Calculated properties

- cubic PtTiSi (F-43m), -0.5% (001) biaxial strain: r2SCAN computed bandgap energy 1.1 eV
- rhombohedral Al4In4NAs7 (R3m): MACE-MPA-0+D3(BJ) (machine-learned potential) frequency of the lowest Γ-point optical mode (negative values denote imaginary frequencies) 23.48 cm⁻¹